At the r²SCAN level, the (001) surface of NpS (Fm-3m) (10.8 Å film) shows a magnetization M of 2.1 μ_B/atom.
According to r²SCAN, the (001) surface of HoTiGe (P4/nmm) (7.6 Å film) (remark: doubtful: the cell isn't fully relaxed) has a magnetization M of 1.5 μ_B/atom.
According to r²SCAN, the (001) surface of V2Ni3 intermetallic (No. 63) (6.1 Å thin film) has a magnetization M of 0.5 μ_B/atom.
At the r²SCAN+D4 level, barium strontium copper oxide (BaSrCu6O8) (No. 71) shows a magnetization M of 0.1 μ_B/atom.
According to HISS, the (100) surface of MnPdNiGa intermetallic (No. 119) (7.6 Å thin film) has a magnetization M of 1.3 μ_B/atom.
According to HSE, the (001) surface of titanium manganese oxide (TiMnO4) (No. 13) (7.3 Å thin film) (remark: not the ground state) has a magnetization M of 0.5 μ_B/atom.
According to r²SCAN, the Cs2VCl4Br2 (101) surface (No. 139) (11.9 Å thin film) has a magnetization M of 0.1 μ_B/atom.
At the HSE12s level, a (110)-oriented slab of TiPt2Al intermetallic (approx. thickness 8 Å, In instead of the outermost Al) shows a magnetization M of 0.3 μ_B/atom.
At the rVV10 level, a 2D slab of iron copper oxide (FeCuO) (No. 129) (number of layers: 1) (remark: not the ground state) shows a magnetization M of 1.1 μ_B/atom.
According to GGA-PBEsol, the (0001) surface of Fe3Pt intermetallic (No. 166) (3.4 Å thin film) has a magnetization M of 2.3 μ_B/atom.
At the r²SCAN level, the (110) surface of Sc5Co4Sn intermetallic (No. 123) (6.5 Å thin film) (remark: doubtful) shows a magnetization M of 0.2 μ_B/atom.
At the PBEsol+SOC level, sodium holmium chloride (Na3HoCl6) (No. 14) shows a magnetization M of 0.4 μ_B/atom.
At the r²SCAN+D3(BJ) level, Mo3WReS9Te (Cm) shows a magnetization M of 0.0 μ_B/atom.
At the GGA-PBEsol level, Ni5AuInCo (Immm) shows a magnetization M of 0.5 μ_B/atom.
According to r²SCAN, Nb5CrMn4 intermetallic (No. 123) has a magnetization M of 0.1 μ_B/atom.
According to HSE, the (001) surface of VSi2O6 (C2/c) (5.0 Å film) has a magnetization M of 0.1 μ_B/atom.
At the GGA-PBEsol level, KAgReBrCl5 (No. 1) shows a magnetization M of 0.3 μ_B/atom.
At the r²SCAN+rVV10 level, Mn4Co8Sn3Pb intermetallic (No. 221) shows a magnetization M of 1.3 μ_B/atom.
According to GGA-PBEsol, the (101) surface of W3MoCr2 (P4/mmm) (5.8 Å film) has a magnetization M of 0.3 μ_B/atom.
At the HSE level, Ru2Co intermetallic (No. 187) shows a magnetization M of 0.9 μ_B/atom.
According to r²SCAN, Fe3PdPt3Ni2 intermetallic (No. 8) has a magnetization M of 1.4 μ_B/atom.
At the HISS level, strontium iridium oxide (Sr2IrO4) (No. 139) shows a magnetization M of 0.1 μ_B/atom. Measurements on Sr2IrO4 (I41/acd) find a saturation moment per atom of 0.02 μB (weak ferromagnetic moment from spin canting, approximate).
According to GGA-PBEsol, the (11-20) surface of Pt3Ni intermetallic (No. 166) (8.2 Å thin film) has a magnetization M of 0.4 μ_B/atom.
According to r²SCAN, the (100) surface of Pt2Pd2Ni5 intermetallic (No. 12) (20.8 Å thin film) has a magnetization M of 0.6 μ_B/atom.